First-principles data

compound  symmetry  theory  real part of the relative permittivity at 633 nm  imaginary part of the dielectric function at 633 nm
Mg3TaRh4  R-3m  r2SCAN meta-GGA  -1.2  20
LaPt2Si2  P4/nmm  r2SCAN meta-GGA  -0.45  13
Ta2PdPt9  P4/mmm  r2SCAN meta-GGA  4.1  39
SrAg2Au  R3m  r2SCAN meta-GGA  -10  7.4
ZrOsP  Pnma  r2SCAN meta-GGA  9.9  25
Ca2IrCuAl4  Amm2  r2SCAN meta-GGA  -3.9  12
Ca5Pd  Pmma  r2SCAN meta-GGA  -8.4  5.0
TiNb10  C2/m  r2SCAN meta-GGA  -3.4  16
Mg3Ag2Ga3  Cmcm  r2SCAN meta-GGA  -11  22
EuNi2B2C  I4/mmm  r2SCAN meta-GGA  1.0  18
Cu4Te2SeS  I-42m  r2SCAN meta-GGA  -6.2  1.7
Ni3PtSi2  P4mm  r2SCAN meta-GGA  2.8  21
PdPt5As  P4/mmm  r2SCAN meta-GGA  -7.6  21
Ba3Pt2Sb4  C2/m  r2SCAN+rVV10  3.6  15
V4AlC2S  P-6m2  r2SCAN meta-GGA  3.3  16
TiPd6Pt  P4/mmm  r2SCAN meta-GGA  -14  34
Mn3Sn  Pm-3n  r2SCAN meta-GGA  -3.8  19
In4SnBi4  I4/m  r2SCAN+rVV10  -31  28
Sc2Cu2Sb  P4/mbm  r2SCAN meta-GGA  5.0  20
Hf2ZrAuN  P4/mmm  r2SCAN meta-GGA  11  21
Y5Au4In  P4/mmm  r2SCAN meta-GGA  -2.7  11
TiPd5Cu2  I4/mmm  r2SCAN meta-GGA  -8.3  37
Zr2AgZn  P4/mmm  r2SCAN meta-GGA  -4.2  15
Sr3Pd2O5  Immm  r2SCAN meta-GGA  8.5  2.2
AuInSn2  Cmcm  r2SCAN meta-GGA  -28  27
EuAg2Zn3  P6/mmm  r2SCAN meta-GGA  -11  11
Cu2AsO4  I4_1/amd  r2SCAN+U  4.1  0.15
Hf3MoAl8  R3m  r2SCAN meta-GGA  6.4  27
Hf3SnC2  P6_3/mmc  r2SCAN meta-GGA  -0.03  20
Mg5Pt4Zn4  I4/m  r2SCAN meta-GGA  -14  16
LaMgPd4Ga2  R-3m  r2SCAN meta-GGA  -8.7  9.0
Ca2MgRh2In3  Cm  r2SCAN meta-GGA  -6.3  13